(103) BaNi$_2$P$_2$ surface in I4/mmm, NSP calculation by r²SCAN => surface energy per unit area 0.71 J/m2
(001) Cd$_3$Zr$_2$O$_7$ surface in Cmc2$_1$ by r²SCAN => surface energy per unit area 1.21 J/m2
K$_2$Te$_3$ (potassium tritelluride) in Cmc2$_1$, (131) slab by r²SCAN+rVV10 => surface energy per unit area 0.33 J/m2
(100) V$_5$Cr surface in Cmmm by r²SCAN+rVV10 => surface energy per unit area 2.89 J/m2
Tl2Cu3GaSe4 in C222, (010) surface by r²SCAN+rVV10 => surface energy per unit area 0.33 J/m2
Na4Sn2Bi5 in P2/m, (10-2) surface by r²SCAN+rVV10 (remark: perhaps lowered by a distortion) => surface energy per unit area 0.26 J/m2
(110) Na$_2$Se$_2$O$_7$ surface in P$\bar{1}$ by r²SCAN => surface energy per unit area 0.23 J/m2
(107) Ta$_5$W$_2$ surface in I4/mmm by r²SCAN => surface energy per unit area 2.83 J/m2
(010) LiB$_6$C surface in Amm2 by r²SCAN => surface energy per unit area 2.33 J/m2
(110) KAgSe surface in P4/nmm by r²SCAN+rVV10 => surface energy per unit area 0.44 J/m2
Tl2Mn3S6 in C2/m, (130) surface by r²SCAN => surface energy per unit area 0.31 J/m2
NbNiGe2 in P4/nmm, (112) surface by r²SCAN => surface energy per unit area 1.69 J/m2
(01$\bar{1}$5) Ti$_3$N$_2$ surface in R$\bar{3}$c by PBEsol => surface energy per unit area 2.77 J/m2
(110) CaRuO$_4$ surface in P$\bar{1}$ by r²SCAN => surface energy per unit area 0.56 J/m2
(10$\bar{1}$1) Ta$_2$Nb$_3$Mo$_2$ surface in R$\bar{3}$m by r²SCAN => surface energy per unit area 2.83 J/m2
MgNiP2O7 in C2, (31-1) surface by r²SCAN+U => surface energy per unit area 0.90 J/m2